First-principles data

| compound | symmetry | case | functional | result |
|---|---|---|---|---|
| HfNb2Mo | Immm | - | PBEsol | lowest optical phonon frequency at Γ (imaginary shown as negative) 133.4 1/cm; λ 0.728; average distance an electron travels between collisions at 300 K 4.120 nm |
| Ge2As2Te5 | P-3m1 | -2.25% uniaxial strain along [11-20], other dimensions held | LDA | lowest optical phonon frequency at Γ (imaginary shown as negative) -47.95 1/cm |
| Fr₂TiCl₆ (francium titanium chloride) | Fm-3m | - | PET-MAD-S 1.6+D3(BJ) (machine-learned potential) | enthalpy of formation -2.24 eV/atom |
| InGaAlBN₄ | I-4 | - | SOGGA | calculated minimum direct band gap 1.844 eV |